Computed values

crystal & system & functional & remark & shortest N(adsorbate)-Ge(surface) bond length [angstrom] & largest-magnitude change in N-H bond length on adsorption (signed) [angstrom] \\
\hline
NH on an unpassivated Ge(100) wafer surface, p(2×2) with buckled dimers & molecular adsorption, coverage 0.78 nm⁻² & r²SCAN+rVV10 & at best metastable, as a reacted form is lower in r2SCAN+rVV10 & 1.82 & -0.020 \\